Simulation summary

Crystal; System; Theory; Remark; Result
O vacancy with 2 N in place of 2 O beside it near the interface of Al2O3 on Al0.25Ga0.75N(0001); 0.8 Å into the amorphous Al2O3 from interface 1, the Ga face, (0001), of Al0.25Ga0.75N against Al2O3; TASK; "one site in one model; a metastable level in HSE06; the glass itself may hold the carrier; the same calculation in HSE06 missed its lab check"; trap energy ET − EV for the +3/+2 transition, with respect to the Al₀.₂₅Ga₀.₇₅N valence band 0.07 eV
nitrogen vacancy with an added oxygen atom near the interface of Si₃N₄ deposited on the polar faces of Al₀.₂₅Ga₀.₇₅N; 1.4 Å into the amorphous Si3N4 from interface 2, the N face, (000-1), of Al0.25Ga0.75N against Si3N4; HISS; "one site in one model; the same calculation in HSE06 missed its lab check"; trap energy ET − EV for the +1/-1 transition, with respect to the Al₀.₂₅Ga₀.₇₅N valence band 3.59 eV
Ga vacancy near the SiO₂ interface on both polar faces of Al₀.₂₅Ga₀.₇₅N; 0.8 Å into the Al0.25Ga0.75N from interface 1, the metal face, (0001), of Al0.25Ga0.75N against SiO2, at a site bonded to 3 N + 1 O; HISS; "one site in one model; the defect moves or rebonds away from this site; includes a wider rearrangement of the stack; not converged with the cell's size; the same calculation in HSE06 missed its lab check"; "trap energy ET − EV for the +4/+3 transition, with respect to the Al₀.₂₅Ga₀.₇₅N valence band 0.17 eV; trap energy ET − EV for the +3/+2 transition, with respect to the Al₀.₂₅Ga₀.₇₅N valence band 2.00 eV"